DFT results

| Crystal | Symmetry | Theory | Result |
|---|---|---|---|
| InGaS3 | Cmc21 | r²SCAN+D3(BJ) | mean electron effective mass 0.24 electron masses |
| Mo2TaVSe8 | Pmm2 | rVV10 | formation energy -0.62 eV per atom |